Computed values

* HfV3Ga2C2 [P3m1], on the lattice of HfV3Al2C2: HSE calculated electronic band gap 0.0 eV
* Cs3Bi3Te2SSe3 [Cm]: GGA-PBEsol calculated minimum direct band gap 1.100 eV
* Y2Se3 [C2/m], +3% biaxial strain in the (001) plane: PET-OMat-S (machine-learned potential) volume 30 Å^3/atom
* V6C3N2 [C2/m], on the lattice of Ti6C3N2: AM05 calculated electronic band gap 0.0 eV